Within vdW-DF3-opt1, Ta4WMoRu2 (space group No. 38) (remark: doubtful: it includes the strain energy of another functional's geometry) is found to have an enthalpy of formation of -0.32 eV atom⁻¹. Within AM05, Ta6Zn2GaAl3 (space group C2) (remark: doubtful: it includes the strain energy of another functional's geometry) is found to have an enthalpy of formation of -0.15 eV atom⁻¹. HgMn3S2Te2 (space group No. 8) was studied in hybrid DFT (HSE06), where its enthalpy of formation equals -0.78 eV atom⁻¹. Within r2SCAN-L, HfZr3Ga4Sb4 (space group No. 107) is found to have an enthalpy of formation of -0.44 eV atom⁻¹. Within DFT-PBEsol, La2AuAg3 (space group No. 25) is found to have an enthalpy of formation of -0.41 eV atom⁻¹. ZrTi3S7Se (space group P3m1) was studied in r2SCAN+rVV10, where its enthalpy of formation equals -1.61 eV atom⁻¹. Within hybrid DFT (HSE06), Ca2YAgSe4 (space group No. 10) is found to have an enthalpy of formation of -1.78 eV atom⁻¹. Within DFT (r2SCAN), ZrOsSn (space group No. 189) is found to have an enthalpy of formation of -0.29 eV atom⁻¹. CaNiCuSi (space group No. 187) was studied in DFT (r2SCAN), where its enthalpy of formation equals -0.45 eV atom⁻¹. LaFe2SiP (space group No. 107) was studied in vdW-DF2, where its enthalpy of formation equals -0.66 eV atom⁻¹. TiMo2Pt (space group P42/mmc) was studied in DFT-PBEsol, where its enthalpy of formation equals -0.34 eV atom⁻¹. Within r2SCAN-L, ZrTaNb (space group I4mm) is found to have an enthalpy of formation of 0.07 eV atom⁻¹. InGaAl2P4 (space group No. 115) was studied in DFT-PBEsol, where its enthalpy of formation equals -0.43 eV atom⁻¹. Pb4MgS3Se2 (space group I4mm) was studied in vdW-DF3-opt1, where its enthalpy of formation equals -0.75 eV atom⁻¹. Within DFT (LDA), Ir3Ga2Al (space group No. 123) is found to have an enthalpy of formation of -0.60 eV atom⁻¹. Within hybrid DFT (HSE06), IrCuAl2 (space group No. 67) (remark: doubtful: it includes the strain energy of another functional's geometry) is found to have an enthalpy of formation of -0.80 eV atom⁻¹.